When a nearest-neighbor Naᵢ–Ga_Si pair in α-quartz silicon(IV) oxide (P3₂21, #154) (charge 0, atom: O with 1 Si at 1.59 Å, 1 Ga at 1.85 Å and 1 Na at 2.16 Å, 1.8 Å from the defect) is calculated with r²SCAN, the Bader charge of O (ground state) is -1.52 e and the change in the Bader charge of O (from the perfect crystal) is 0.11 e.